Calculated properties

formula	symmetry	functional	result
SbClF₁₀	#57	r2SCAN+rVV10	average QTAIM atomic volume of Sb 8.2 Å3; average QTAIM atomic volume of Cl 7.9 Å3; average QTAIM atomic volume of F 14.7 Å3
Ba3SrAg4	Pmm2	r2SCAN	average QTAIM atomic volume of Ba 33.6 Å3; average QTAIM atomic volume of Sr 25.0 Å3; average QTAIM atomic volume of Ag 39.1 Å3
Sr₂Pb₇O₁₆	#148	r2SCAN	average QTAIM atomic volume of Sr 16.9 Å3; average QTAIM atomic volume of Pb 14.1 Å3; average QTAIM atomic volume of O 13.8 Å3
SmPtP	#187	r2SCAN	average QTAIM atomic volume of Sm 17.3 Å3; average QTAIM atomic volume of Pt 23.0 Å3; average QTAIM atomic volume of P 19.1 Å3